Calculated properties

At the HSE06 ΔSCF on r2SCAN+rVV10 geometries level, a surface Mg atom (bonded to 5 O, and to Cl of the adsorbate; 0.1 Å above the adsorbate-free surface's top heavy atom; one of 2 alike) beside intact adsorbed SiH2Cl2 on clean MgO(100) (at a coverage of 0.71/nm²) (remark: its lab check passed, but had no case like this; a bond of the surface opens) shows a XPS chemical shift of Mg 2p3/2 from the substrate component of 0.76 eV.